Mg5IrPt5Zn in Imm2 / r2SCAN meta-GGA / density ρ: 12.42 g/cm3 / signed distance to the hull of all other phases (positive above): 27 meV atom⁻¹ / cohesive energy: 4.57 eV/atom / density of states at the Fermi level: 0.27 per eV per atom
trigonal MgSiTeO6 in P312 / r2SCAN meta-GGA / density ρ: 4.96 g/cm3 / signed distance to the hull of all other phases (positive above): 52 meV atom⁻¹ / cohesive energy: 4.99 eV/atom
rhombohedral Li3Zr12O8N8 in R-3m / r2SCAN meta-GGA / density ρ: 6.11 g/cm3 / signed distance to the hull of all other phases (positive above): 92 meV atom⁻¹ / cohesive energy: 6.74 eV/atom / density of states at the Fermi level: 0.32 per eV per atom
rhombohedral Pb4Hf9N6 in R-3m / r2SCAN meta-GGA / density ρ: 13.41 g/cm3 / signed distance to the hull of all other phases (positive above): 93 meV atom⁻¹ / cohesive energy: 6.30 eV/atom / density of states at the Fermi level: 0.34 per eV per atom